Compound & Symmetry & System & Functional & Result \\
\hline
YCu$_3$Al$_2$ & No. 65 & - & DFT-HSE06 & theoretical E$_g$ 0.00 eV \\
MnVFe$_{10}$ & No. 12 & - & PET-OMat-S (machine-learned potential) & aggregate shear-wave velocity V$_S$ 3.233 km/s; Debye temperature from elastic constants 474.8 K \\
Cu$_4$Hg$_2$SiGeS$_8$ & No. 6 & +0.5% uniaxial strain along [100] & DFT-HSE06 & theoretical E$_g$ (direct) 1.462 eV; total energy per atom referenced to zero strain 0.182 meV/atom; uniaxial stress (+ tensile, − compressive) 0.589 GPa \\
Li$_4$Se$_3$S & No. 156 & +3.6% shear strain between [0001] and [11-20] & DFT-HSE06 & theoretical E$_g$ 1.32 eV \\
Sc$_3$Bi$_2$ & No. 166 & - & PET-OMAD-S (machine-learned potential) & volume per atom 25.9 Å³/atom \\
Ba$_3$PtO$_4$ & No. 139 & - & DFT-HSE06 & theoretical E$_g$ 2.97 eV \\
InAuCu$_2$Sn$_8$ & No. 139 & - & r2SCAN+rVV10 & volume per atom 24.6 Å³/atom \\
HfGaZn & No. 74 & - & DFT-r2SCAN & theoretical E$_g$ 0.00 eV \\